Computed values

r²SCAN+rVV10 predicts that HfCl4 adsorbed on a full inhibitor layer of butylamine (bound by BuNH2 → C4H10N* + ½ H2; 6.1 per nm²) on bare W(110) (1.48 nm² cell) has a shortest distance from the molecule's Hf to an inhibitor's H of 2.76 Å, a height of the precursor's Hf above the undisturbed layer's top heavy atom of 3.3 Å and a net Bader charge of the adsorbed molecule of -0.05 e.